Simulation summary

CsCl-type SiRu / DFT-PBE / volume: 12.7 Å³ per atom
Pb4SSeTe2 (Pmm2), +1.6% biaxial strain in the (010) plane / PET-OMAD-S (machine-learned potential) / volume: 31.2 Å³ per atom
CrNbN2 (chromium niobium nitride) (P4/mmm), spins ferromagnetic / DFT (LDA) / density of states within about 0.4 eV of the Fermi level: 0.513 states/eV per atom / spin polarisation near the Fermi level: 5.98 % / largest spin moment on one atom: 2.059 μB
Al5As4Sb (I-4m2), -1% biaxial strain in the (001) plane / HSEsol / calculated smallest direct gap: 1.832 eV